Relaxed structures from a DFT study of these cases:
- an O vacancy with 2 N in place of 2 O beside it near the interface of Al2O3 on Al0.25Ga0.75N(0001)
- an O vacancy near the interface of Al2O3 on Al0.25Ga0.75N(0001)

They can include metastable forms and reference structures, such as a clean host or a free molecule. Learned potentials proposed many of the starting structures, and made any amorphous part.

A periodic cell (Al71Ga56H4N77O76, charge +1, net moment 1 μB), relaxed in r2SCAN:
284
Lattice="11.4785 0 0 -0.4415 11.47 0 -0.3357 -0.4538 23.5157" pbc="T T T"
N 3.484 0.887 0.026
N 5.57 3.178 0.041
N 2.521 4.007 0.13
N 10.942 4.798 0.126
N 7.832 5.495 0.069
N 0.799 10.089 0.07
N 0.353 1.681 0.2
N 8.715 2.4 0.158
N 4.703 6.293 0.206
N 6.912 8.595 0.188
N 6.53 0.162 0.319
N 1.728 7.082 0.285
N 10.031 7.845 0.34
N 3.939 9.328 0.259
N 9.11 10.923 0.336
Al 5.17 1.455 0.731
Ga 2.177 2.182 0.729
Ga 10.472 3.002 0.75
Ga 7.341 3.718 0.693
Ga 4.316 4.466 0.771
Ga 1.214 5.257 0.816
Ga 9.56 6 0.818
Ga 6.531 6.765 0.784
Ga 2.56 10.622 0.771
Ga 10.953 11.337 0.813
Al 8.276 0.717 0.885
Al 3.478 7.574 0.854
Ga 0.348 8.351 0.86
Ga 8.657 9.095 0.906
Al 5.657 9.835 0.865
N 5.168 1.379 2.675
N 2.152 2.159 2.704
N 10.516 2.957 2.701
N 7.393 3.714 2.69
N 4.311 4.482 2.728
N 6.518 6.789 2.739
N 3.395 7.551 2.741
N 2.551 10.656 2.732
N 8.235 0.667 2.763
N 1.239 5.296 2.766
N 9.608 6.004 2.771
N 0.392 8.295 2.801
N 8.719 9.081 2.821
N 5.654 9.881 2.751
N 10.947 11.359 2.756
Al 6.498 0.168 3.345
Al 3.441 0.919 3.34
Ga 8.736 2.459 3.341
Ga 5.629 3.179 3.313
Ga 2.547 3.965 3.346
Ga 0.366 1.686 3.353
Ga 10.951 4.732 3.373
Ga 7.826 5.49 3.354
Ga 4.748 6.272 3.354
Al 1.683 7.034 3.382
Ga 10.065 7.8 3.382
Ga 6.947 8.571 3.405
Ga 3.869 9.352 3.36
Ga 0.807 10.103 3.401
Ga 9.161 10.878 3.396
N 6.522 0.149 5.249
N 3.407 0.873 5.259
N 0.321 1.7 5.314
N 8.796 2.443 5.297
N 5.635 3.186 5.27
N 2.55 3.958 5.303
N 10.94 4.681 5.333
N 7.812 5.519 5.313
N 4.798 6.293 5.314
N 1.676 7.016 5.283
N 10.039 7.825 5.339
N 3.849 9.363 5.319
N 0.833 10.106 5.349
N 6.993 8.543 5.356
N 9.177 10.812 5.353
Ga 8.289 0.653 5.917
Ga 5.178 1.4 5.899
Ga 2.105 2.172 5.942
Al 10.511 2.934 5.933
Ga 7.414 3.686 5.871
Ga 4.326 4.486 5.892
Ga 1.231 5.235 5.949
Ga 9.621 6.003 5.888
Al 6.532 6.792 5.896
Ga 3.44 7.556 5.931
Ga 0.358 8.306 5.933
Al 8.73 9.062 5.938
Ga 5.645 9.838 5.934
Al 2.558 10.609 5.93
Ga -0.083 -0.104 5.956
N 10.508 2.877 7.847
N 7.439 3.619 7.811
N 4.288 4.471 7.844
N 9.642 5.982 7.827
N 6.548 6.789 7.785
N 2.579 10.575 7.834
N -0.047 -0.077 7.92
N 8.293 0.664 7.877
N 5.169 1.4 7.853
N 2.072 2.207 7.927
N 1.268 5.203 7.935
N 3.459 7.588 7.897
N 0.37 8.285 7.888
N 8.741 9.064 7.852
N 5.61 9.828 7.9
Ga 7.847 5.446 8.323
Al 8.761 2.403 8.437
Ga 5.638 3.19 8.42
Ga 4.799 6.267 8.433
Ga 6.516 0.155 8.509
Ga 3.404 0.894 8.506
Al 0.343 1.668 8.528
Al 2.588 3.948 8.483
Ga 10.922 4.69 8.48
Ga 1.703 7.025 8.519
Ga 10.073 7.765 8.465
Ga 6.966 8.565 8.503
Al 3.87 9.352 8.485
Ga 0.817 10.067 8.532
Ga 9.204 10.858 8.491
N 7.83 5.378 10.211
N 8.796 2.401 10.328
N 5.608 3.214 10.368
N 2.671 3.969 10.405
N 4.87 6.248 10.373
N 10.086 7.734 10.417
N 3.866 9.396 10.383
N 9.228 10.856 10.438
N 6.477 0.161 10.474
N 3.373 0.865 10.479
N 0.316 1.674 10.481
N 10.881 4.679 10.467
N 1.749 7.006 10.516
N 6.946 8.615 10.533
N 0.849 10.017 10.503
Ga 7.418 3.626 10.862
Ga 1.244 5.183 10.906
Ga 5.13 1.467 11.025
Al 10.459 2.907 11.029
Al 4.418 4.529 10.976
Ga 9.478 5.984 10.996
Ga 6.691 6.718 10.994
Ga 3.579 7.576 10.965
Ga 8.8 9.084 11.001
Ga 8.295 0.64 11.071
Ga 2.097 2.21 11.055
Ga 0.364 8.223 11.14
Al 5.577 9.894 11.064
Al 2.549 10.579 11.114
Ga -0.045 -0.18 11.153
N 8.169 6.535 12.503
H 8.322 0.658 12.607
O 7.36 3.388 12.735
O 4.802 4.766 12.74
O 1.117 4.986 12.736
O 4.165 7.495 12.745
O 9.231 9.028 12.811
O 5.215 10.012 12.785
O 4.737 2.009 12.86
O 10.389 2.964 12.862
O 2.531 10.82 12.895
O 1.86 2.417 12.984
O -0.219 10.835 12.981
O 0.241 7.892 13.063
Al 5.708 3.377 13.614
Al 0.489 3.545 13.646
Al 8.763 2.85 13.751
Al 4.047 6.042 13.78
Al 0.779 6.365 13.817
Al 8.306 7.894 13.751
Al 5.17 8.508 13.897
Al 10.707 9.334 13.912
Al 4.057 10.901 13.892
Al 3.313 2.219 13.981
Al 1.597 -0.232 14.174
O 10.977 5.331 14.54
O 2.432 6.24 14.55
O 8.698 1.294 14.637
N 6.889 8.586 14.624
O 4.123 3.587 14.83
O 5.566 0.432 14.889
O 3.145 0.698 14.947
O 4.059 9.441 14.94
O 5.051 6.782 14.973
O 9.564 7.492 14.991
O 0.448 0.834 15.093
O 6.651 2.913 15.087
O 8.944 3.957 15.068
Al 9.26 5.683 15.114
O 0.742 9.703 15.1
O 9.482 10.188 15.12
Al 10.167 0.452 15.294
O 0.87 3.389 15.381
Al 7.067 1.112 15.478
O 7.479 5.827 15.676
Al 7.917 9.607 15.804
Al 6.497 7.297 15.983
Al 7.399 4.096 16.253
Al -0.056 4.763 16.302
Al 2.405 6.425 16.332
Al 4.561 0.813 16.412
O 7.3 11.089 16.457
Al 0.556 1.965 16.576
Al 4.301 3.903 16.582
O 0.746 6.251 16.642
Al 4.001 9.114 16.648
O 2.509 8.149 16.744
O 10.31 1.328 16.795
Al 0.977 9.139 16.758
O 9.78 5.724 16.88
Al 9.62 7.53 16.984
O 7.983 8.242 16.963
O 6.181 1.411 17.092
O 3.795 2.3 17.128
O 5.303 8.012 17.225
O 5.874 4.389 17.273
O 3.221 5.162 17.255
O 10.799 8.816 17.303
O 3.965 10.744 17.363
O -0.178 3.465 17.545
O 8.484 3.729 17.68
Al 7.174 0.343 17.99
O 1.52 1.356 18
Al 9.611 2.419 17.974
O 1.551 9.84 18.346
Al 9.051 5.262 18.596
O 8.497 1.161 18.698
Al 3.256 2.262 18.825
O 9.695 7.157 18.88
Al 5.06 7.608 18.94
Al 10.283 9.274 18.986
Al 1.529 -0.054 19.109
Al 5.851 4.554 19.095
O 5.912 10.742 19.127
O 2.099 3.633 19.196
Al 2.891 5.268 19.232
O 3.733 8.768 19.244
O 8.684 10.061 19.224
O -0.629 10.975 19.182
Al 0.279 3.414 19.346
O 4.616 5.943 19.284
O 1.634 6.592 19.302
Al 4.097 10.614 19.27
O 3.384 0.556 19.499
O 10.575 2.105 19.485
O 10.629 4.881 19.493
Al 1.931 8.398 19.507
Al 9.856 0.435 19.593
O 4.766 3.186 19.552
O 7.502 5.136 19.585
Al -0.213 6.615 19.721
Al 7.114 9.615 19.73
O 6.492 8.025 19.802
O 0.107 8.465 19.953
O 1.572 -0.339 21.03
O 6.702 2.006 21.223
O 0.54 3.567 21.219
O 3.009 5.079 21.169
O 3.972 10.544 21.207
O 9.299 0.547 21.311
O 2.042 8.588 21.333
O 3.377 2.224 21.448
Al 5.207 2.851 21.436
O 5.766 4.69 21.408
O 8.923 3.779 21.474
Al 7.57 5.053 21.529
O 10.803 6.308 21.472
O 7.231 9.682 21.502
Al 3.161 0.394 21.57
O 8.005 6.848 21.61
O 4.809 7.569 21.589
O 10.012 9.206 21.629
Al 0.468 9.523 21.64
Al 10.578 4.48 21.735
Al 8.32 2.049 21.78
Al 2.226 3.585 21.768
Al 6.612 8 21.759
Al 4.444 5.827 21.857
Al 3.656 8.928 21.914
Al 9.608 7.473 22.033
Al 8.74 10.406 22.034
H 0.014 1.198 22.694
H 6.224 -0.312 22.809
H 1.359 6.648 22.78

A periodic cell (Al71Ga56H4N77O76, charge +2), relaxed in r2SCAN:
284
Lattice="11.4785 0 0 -0.4415 11.47 0 -0.3357 -0.4538 23.5157" pbc="T T T"
N 3.47 0.892 0.018
N 5.561 3.183 0.053
N 2.517 4.017 0.118
N 10.932 4.803 0.121
N 7.821 5.496 0.083
N 0.791 10.097 0.07
N 0.341 1.69 0.203
N 8.709 2.401 0.168
N 4.691 6.296 0.215
N 6.898 8.595 0.202
N 6.517 0.166 0.324
N 1.715 7.091 0.292
N 3.921 9.33 0.256
N 9.096 10.929 0.343
N 10.019 7.848 0.358
Al 5.155 1.46 0.727
Ga 2.167 2.194 0.713
Ga 7.333 3.721 0.694
Ga 10.463 3.013 0.751
Ga 4.303 4.471 0.77
Ga 1.204 5.263 0.803
Ga 9.551 6.002 0.82
Ga 6.518 6.766 0.791
Ga 2.549 10.63 0.764
Ga 10.942 11.346 0.81
Al 8.264 0.722 0.889
Al 3.466 7.58 0.856
Ga 0.338 8.362 0.861
Ga 8.643 9.102 0.911
Al 5.639 9.84 0.861
N 5.153 1.397 2.68
N 2.135 2.178 2.701
N 10.5 2.977 2.712
N 7.38 3.736 2.712
N 4.296 4.499 2.739
N 2.536 10.674 2.734
N 8.219 0.688 2.774
N 1.222 5.313 2.766
N 9.59 6.02 2.793
N 6.503 6.804 2.765
N 3.38 7.568 2.751
N 0.375 8.315 2.809
N 8.701 9.1 2.834
N 5.638 9.899 2.757
N 10.929 11.379 2.76
Al 6.482 0.189 3.347
Al 3.423 0.94 3.334
Ga 8.723 2.478 3.345
Ga 5.614 3.196 3.309
Ga 2.527 3.981 3.339
Ga 0.35 1.705 3.35
Ga 10.939 4.75 3.374
Ga 7.811 5.511 3.369
Ga 4.727 6.289 3.357
Al 1.664 7.052 3.378
Ga 10.05 7.824 3.381
Ga 6.929 8.594 3.408
Ga 3.851 9.374 3.357
Ga 0.792 10.125 3.396
Ga 9.145 10.899 3.398
N 6.505 0.183 5.261
N 3.387 0.905 5.26
N 0.294 1.732 5.319
N 8.773 2.482 5.317
N 5.622 3.217 5.28
N 2.528 3.983 5.302
N 4.771 6.322 5.336
N 1.651 7.044 5.286
N 3.831 9.396 5.326
N 10.922 4.712 5.351
N 7.794 5.559 5.381
N 10.018 7.86 5.353
N 6.968 8.577 5.375
N 0.813 10.137 5.35
N 9.153 10.842 5.364
Ga 8.274 0.689 5.927
Ga 5.153 1.434 5.898
Ga 2.08 2.199 5.941
Al 10.491 2.965 5.95
Ga 7.389 3.704 5.87
Ga 4.298 4.503 5.886
Ga 9.634 6.046 5.883
Al 6.49 6.842 5.894
Ga 3.406 7.595 5.922
Ga 0.341 8.343 5.93
Al 8.706 9.098 5.949
Ga 5.622 9.878 5.938
Al 2.535 10.644 5.925
Ga 11.374 -0.074 5.954
Ga 1.219 5.262 5.95
N 4.258 4.487 7.84
N 6.506 6.833 7.844
N 2.558 10.616 7.834
N -0.075 -0.046 7.917
N 8.279 0.737 7.893
N 5.149 1.46 7.853
N 2.042 2.239 7.926
N 10.48 2.924 7.871
N 7.419 3.707 7.878
N 1.247 5.238 7.941
N 9.631 6.03 7.885
N 3.422 7.632 7.9
N 0.344 8.323 7.887
N 8.708 9.101 7.87
N 5.591 9.876 7.918
Ga 7.839 5.527 8.092
Ga 4.721 6.276 8.398
Ga 6.5 0.224 8.494
Ga 3.382 0.937 8.503
Al 0.315 1.695 8.531
Al 8.738 2.473 8.49
Ga 5.612 3.235 8.46
Al 2.557 3.97 8.493
Ga 10.922 4.717 8.518
Ga 1.657 7.058 8.513
Ga 10.058 7.833 8.501
Ga 6.944 8.626 8.54
Al 3.845 9.4 8.468
Ga 0.792 10.107 8.532
Ga 9.179 10.906 8.498
N 4.72 6.244 10.326
N 6.464 0.258 10.442
N 8.739 2.537 10.373
N 5.629 3.288 10.395
N 2.649 3.975 10.411
N 10.08 7.806 10.432
N 3.846 9.431 10.396
N 9.187 10.898 10.44
N 3.36 0.9 10.468
N 0.272 1.694 10.469
N 10.887 4.715 10.493
N 1.703 7.043 10.528
N 0.827 10.055 10.496
N 6.888 8.687 10.576
Ga 3.499 7.617 10.853
Ga 5.105 1.523 11.047
Al 4.377 4.52 11.005
Ga 1.266 5.205 10.981
Ga 8.767 9.129 11.033
Al 5.555 10.017 11.015
Ga 8.271 0.717 11.076
Ga 2.054 2.218 11.062
Al 10.437 2.936 11.052
Ga 7.377 3.718 11.115
Al 2.512 10.627 11.104
Ga -0.082 -0.156 11.165
Ga 9.71 6.093 11.196
Ga 6.299 6.93 11.157
Ga 0.355 8.282 11.202
N 7.707 5.654 11.413
H 8.363 0.639 12.603
O 4.896 4.718 12.737
N 8.568 6.055 12.723
O 4.974 7.466 12.664
O 5.249 10.268 12.733
O 7.269 3.091 12.845
O 1.157 4.981 12.782
O 9.172 8.991 12.828
O 4.636 1.933 12.884
O 1.778 2.388 12.947
O 10.349 2.888 12.859
O 2.497 10.777 12.874
O -0.26 10.779 12.969
O 0.202 7.839 13.077
Al 0.414 3.575 13.65
Al 5.641 3.246 13.709
Al 4.343 6.107 13.709
Al 8.374 7.686 13.661
Al 8.759 2.721 13.78
Al 5.413 8.839 13.756
Al 10.684 9.262 13.92
Al 3.982 11.036 13.898
Al 3.174 2.228 14.016
Al 0.866 6.35 13.973
O 2.7 6.524 14.109
Al 1.119 11.185 14.157
O 10.944 5.096 14.424
N 6.942 8.403 14.583
O 8.676 1.175 14.665
O 4.085 3.526 14.821
O 4.174 9.447 14.849
O 5.544 0.443 14.943
O 3.11 0.653 14.908
O 9.608 7.373 14.924
Al 9.262 5.516 14.963
O 0.443 0.773 15.094
O 8.895 3.802 15.117
O 0.753 9.645 15.064
O 6.572 2.855 15.202
O 9.503 10.116 15.154
Al 10.177 0.391 15.322
O 0.991 3.315 15.331
O 4.867 6.391 15.352
Al 7.069 1.059 15.53
O 7.528 5.757 15.711
Al 7.944 9.493 15.783
O 1.037 6.246 15.869
Al 2.833 6.466 15.968
Al 6.47 7.17 16.009
Al 0.075 4.76 16.199
Al 7.402 4.04 16.292
O 7.264 10.955 16.444
Al 4.609 0.826 16.48
Al 0.598 1.955 16.555
Al 4.321 3.926 16.559
O 2.622 8.127 16.643
Al 4.075 9.142 16.581
Al 1.047 9.037 16.692
O 10.334 1.363 16.764
O 9.983 5.659 16.789
Al 9.645 7.418 16.885
O 8.02 8.143 16.929
O 3.84 2.307 17.139
O 6.232 1.34 17.164
O 3.159 5.15 17.182
O 5.36 8.061 17.217
O 10.874 8.656 17.249
O 5.884 4.368 17.312
O 3.98 10.728 17.358
O -0.051 3.503 17.509
O 8.522 3.735 17.708
Al 7.223 0.232 18.001
O 1.56 1.328 17.968
Al 9.622 2.404 17.963
O 1.554 9.775 18.294
Al 9.079 5.24 18.602
O 8.541 1.102 18.661
Al 3.293 2.252 18.836
O 9.679 7.059 18.821
Al 5.055 7.601 18.92
Al 10.312 9.249 18.88
Al 1.555 -0.093 19.05
Al 5.852 4.545 19.117
Al 2.865 5.281 19.126
O 5.934 10.669 19.143
O -0.615 10.95 19.081
O 2.134 3.619 19.202
O 4.593 5.933 19.231
O 1.565 6.576 19.189
O 8.708 9.997 19.189
Al 0.313 3.402 19.323
O 3.721 8.739 19.258
Al 4.115 10.577 19.281
O 10.61 2.089 19.443
O 3.401 0.526 19.486
O 10.637 4.84 19.521
Al 1.908 8.37 19.485
Al 9.898 0.415 19.576
O 4.794 3.156 19.573
O 7.51 5.117 19.6
Al -0.249 6.597 19.722
Al 7.149 9.542 19.726
O 6.484 7.971 19.811
O 0.068 8.446 19.93
O 1.563 -0.367 20.988
O 2.985 5.108 21.145
O 6.701 1.979 21.249
O 0.542 3.54 21.214
O 3.957 10.523 21.212
O 9.318 0.533 21.294
O 2.013 8.55 21.316
O 3.372 2.213 21.44
Al 5.208 2.837 21.429
O 5.754 4.691 21.405
Al 3.147 0.382 21.549
O 8.918 3.761 21.482
Al 7.567 5.045 21.521
O 10.788 6.303 21.473
O 7.253 9.647 21.496
O 8.002 6.838 21.628
O 4.798 7.558 21.601
Al 0.449 9.51 21.628
Al 2.231 3.595 21.739
Al 10.578 4.464 21.709
O 10.019 9.199 21.66
Al 8.322 2.034 21.784
Al 6.6 7.981 21.768
Al 4.422 5.82 21.856
Al 3.63 8.906 21.902
Al 9.601 7.47 22.048
Al 8.744 10.398 22.038
H -0.005 1.214 22.697
H 6.211 -0.303 22.814
H 1.351 6.661 22.786

A periodic cell (Al71Ga56H4N77O76, charge +3, net moment 1 μB), relaxed in r2SCAN:
284
Lattice="11.4785 0 0 -0.4415 11.47 0 -0.3357 -0.4538 23.5157" pbc="T T T"
N 3.492 0.895 0.032
N 2.523 4.008 0.128
N 10.931 4.793 0.11
N 7.827 5.494 0.079
N 0.793 10.093 0.067
N 0.359 1.681 0.203
N 8.716 2.399 0.185
N 4.695 6.296 0.212
N 6.911 8.585 0.19
N 6.53 0.146 0.34
N 1.722 7.083 0.28
N 10.025 7.849 0.333
N 3.938 9.334 0.251
N 9.105 10.926 0.341
N 5.6 3.164 0.467
Ga 2.178 2.181 0.741
Al 5.152 1.358 0.822
Ga 10.485 3 0.754
Ga 7.432 3.744 0.777
Ga 4.259 4.523 0.827
Ga 1.197 5.261 0.806
Ga 9.564 6.012 0.812
Ga 6.528 6.767 0.793
Ga 2.55 10.617 0.765
Ga 10.949 11.337 0.814
Al 8.275 0.71 0.905
Al 3.468 7.587 0.851
Ga 0.341 8.354 0.853
Ga 8.654 9.097 0.906
Al 5.657 9.817 0.87
N 5.165 1.351 2.733
N 2.155 2.157 2.712
N 10.521 2.955 2.708
N 7.412 3.714 2.749
N 6.519 6.783 2.748
N 3.395 7.55 2.74
N 2.549 10.652 2.73
N 8.237 0.662 2.781
N 4.304 4.485 2.766
N 1.237 5.292 2.759
N 9.611 6.003 2.77
N 0.391 8.293 2.797
N 8.721 9.077 2.823
N 5.656 9.87 2.758
N 10.948 11.357 2.758
Ga 5.63 3.171 3.333
Al 6.509 0.147 3.375
Al 3.427 0.907 3.368
Ga 0.368 1.68 3.362
Ga 8.753 2.444 3.37
Ga 2.532 3.96 3.366
Ga 10.952 4.732 3.38
Ga 7.835 5.502 3.379
Ga 4.748 6.283 3.373
Al 1.682 7.032 3.382
Ga 10.07 7.8 3.385
Ga 6.951 8.567 3.412
Ga 3.867 9.35 3.366
Ga 0.807 10.098 3.402
Ga 9.168 10.871 3.404
N 6.529 0.139 5.269
N 3.404 0.867 5.275
N 0.324 1.694 5.319
N 8.802 2.435 5.318
N 5.639 3.179 5.283
N 2.55 3.953 5.313
N 10.944 4.678 5.339
N 7.819 5.517 5.328
N 4.801 6.291 5.323
N 1.677 7.011 5.282
N 10.043 7.82 5.341
N 3.852 9.359 5.322
N 0.835 10.099 5.349
N 6.997 8.538 5.361
N 9.183 10.806 5.358
Ga 8.294 0.645 5.931
Ga 5.178 1.393 5.909
Al 10.518 2.931 5.949
Ga 7.417 3.684 5.883
Ga 4.326 4.484 5.901
Ga 9.627 6.003 5.9
Al 6.533 6.791 5.908
Ga 3.437 7.554 5.938
Ga 0.361 8.303 5.94
Al 8.732 9.059 5.946
Ga 5.644 9.83 5.945
Al 2.557 10.602 5.941
Ga -0.08 -0.108 5.963
Ga 2.105 2.167 5.959
Ga 1.233 5.236 5.963
N 7.449 3.612 7.82
N 4.296 4.464 7.846
N 9.651 5.976 7.835
N 6.556 6.781 7.79
N 2.585 10.566 7.839
N -0.039 -0.086 7.923
N 8.303 0.653 7.885
N 5.177 1.389 7.857
N 2.08 2.2 7.933
N 10.519 2.871 7.857
N 1.275 5.197 7.938
N 3.465 7.579 7.896
N 0.378 8.278 7.89
N 8.75 9.055 7.858
N 5.618 9.817 7.906
Ga 7.855 5.442 8.331
Al 8.774 2.394 8.443
Ga 5.644 3.18 8.423
Ga 4.805 6.259 8.436
Ga 6.524 0.146 8.511
Ga 3.411 0.883 8.512
Al 0.353 1.659 8.539
Al 2.595 3.94 8.491
Ga 10.933 4.683 8.494
Ga 1.711 7.018 8.528
Ga 10.085 7.759 8.476
Ga 6.975 8.555 8.516
Al 3.875 9.341 8.491
Ga 0.825 10.058 8.541
Ga 9.216 10.849 8.496
N 7.844 5.368 10.217
N 8.807 2.382 10.333
N 5.619 3.204 10.362
N 2.682 3.961 10.406
N 4.881 6.244 10.368
N 10.097 7.724 10.421
N 3.873 9.385 10.382
N 9.243 10.841 10.441
N 6.489 0.15 10.476
N 3.381 0.855 10.478
N 0.326 1.662 10.484
N 10.891 4.67 10.472
N 1.758 6.999 10.516
N 6.956 8.603 10.534
N 0.855 10.007 10.503
Ga 7.428 3.615 10.856
Ga 1.257 5.176 10.911
Ga 5.135 1.459 11.022
Al 10.473 2.897 11.032
Al 4.43 4.524 10.971
Ga 9.491 5.975 11.007
Ga 6.696 6.709 11.004
Ga 3.587 7.569 10.972
Ga 8.806 9.072 11.007
Ga 8.303 0.625 11.06
Ga 2.106 2.201 11.057
Ga 0.375 8.218 11.147
Al 5.582 9.881 11.065
Al 2.555 10.569 11.113
Ga -0.033 -0.189 11.165
N 8.181 6.528 12.505
H 8.349 0.591 12.606
O 7.379 3.375 12.719
O 4.839 4.776 12.72
O 1.136 4.982 12.738
O 4.168 7.48 12.746
O 4.745 2.009 12.845
O 9.231 9.021 12.81
O 5.214 10 12.778
O 10.403 2.963 12.859
O 2.527 10.806 12.886
O 1.862 2.409 12.979
O -0.222 10.825 12.987
O 0.25 7.891 13.058
Al 5.721 3.378 13.586
Al 0.503 3.542 13.642
Al 8.78 2.857 13.741
Al 4.055 6.024 13.784
Al 0.796 6.368 13.808
Al 8.302 7.894 13.754
Al 5.166 8.5 13.896
Al 10.703 9.316 13.925
Al 4.053 10.89 13.876
Al 3.321 2.215 13.963
Al 1.597 -0.241 14.171
O 10.994 5.345 14.54
O 8.702 1.29 14.603
O 2.438 6.244 14.557
N 6.885 8.592 14.619
O 4.117 3.615 14.778
O 5.576 0.422 14.862
O 3.154 0.688 14.923
O 4.051 9.438 14.932
O 5.05 6.778 14.979
O 9.587 7.516 14.983
O 0.446 0.829 15.097
O 6.662 2.913 15.059
O 8.965 3.967 15.054
Al 9.283 5.702 15.094
O 0.74 9.7 15.106
O 9.478 10.186 15.118
Al 10.164 0.447 15.284
O 0.864 3.39 15.381
Al 7.069 1.115 15.453
O 7.505 5.85 15.62
Al 7.912 9.611 15.8
Al 6.499 7.3 15.972
Al 7.424 4.116 16.191
Al -0.055 4.77 16.3
Al 2.4 6.436 16.335
Al 4.566 0.802 16.368
O 7.306 11.103 16.447
Al 4.29 3.92 16.521
Al 0.529 1.972 16.554
Al 3.995 9.121 16.637
O 0.748 6.25 16.669
O 10.287 1.336 16.787
O 2.504 8.158 16.764
Al 0.972 9.153 16.768
O 9.778 5.735 16.873
O 3.771 2.304 17.024
Al 9.624 7.543 16.977
O 7.983 8.243 16.958
O 6.167 1.417 17.068
O 5.873 4.453 17.151
O 3.213 5.155 17.248
O 5.304 8.032 17.219
O 10.795 8.832 17.32
O 3.948 10.756 17.354
O -0.188 3.47 17.546
O 8.462 3.747 17.663
Al 7.164 0.353 17.968
O 1.519 1.354 17.985
Al 9.59 2.432 17.968
O 1.547 9.861 18.362
Al 9.043 5.279 18.582
O 8.463 1.19 18.709
Al 3.118 2.225 18.652
Al 5.856 4.642 18.924
O 9.687 7.155 18.884
Al 5.055 7.641 18.932
Al 10.266 9.285 18.998
Al 1.509 -0.052 19.136
O 5.898 10.77 19.123
O 2.089 3.622 19.185
Al 2.888 5.269 19.201
O 8.666 10.084 19.228
O -0.645 10.989 19.217
O 4.774 3.244 19.347
Al 0.26 3.421 19.346
O 4.62 5.967 19.25
O 1.629 6.593 19.308
O 3.727 8.786 19.253
Al 4.081 10.635 19.253
O 3.384 0.614 19.503
O 10.562 2.108 19.48
O 10.603 4.875 19.515
Al 1.925 8.402 19.507
Al 9.826 0.45 19.598
O 7.465 5.147 19.564
Al -0.219 6.621 19.722
Al 7.095 9.641 19.735
O 6.484 8.044 19.804
O 0.099 8.473 19.959
O 1.591 -0.309 21.043
Al 5.17 2.902 21.039
O 3.019 5.076 21.139
O 0.548 3.566 21.219
O 3.975 10.561 21.197
O 9.241 0.564 21.316
O 2.038 8.603 21.332
O 6.589 2.01 21.384
O 5.725 4.635 21.442
O 3.507 2.283 21.502
O 8.88 3.765 21.467
Al 7.537 5.043 21.519
O 10.791 6.308 21.473
O 7.212 9.689 21.511
Al 3.199 0.419 21.571
O 7.984 6.833 21.609
O 4.804 7.56 21.591
O 9.995 9.214 21.626
Al 0.466 9.536 21.634
Al 10.559 4.475 21.706
Al 8.271 2.051 21.813
Al 2.241 3.597 21.763
Al 6.604 8.002 21.751
Al 4.434 5.822 21.86
Al 3.656 8.936 21.898
Al 9.593 7.475 22.021
Al 8.723 10.413 22.036
H 0.023 1.203 22.697
H 6.205 -0.311 22.829
H 1.349 6.655 22.774
